formula	case	method	remark	quadrupole coupling C_Q of ⁷¹Ga [MHz]
amorphous InGaZnO4 with a low mass density of 4.75 g cm⁻³	Ga atom (bonded to 4 O at 1.82 to 1.88 Å) (the highest in coupling of 3 such), melt-quench model no. 2, without defects	LAK on r2SCAN geometries	such values missed their lab check; a learned potential made the glass	13.3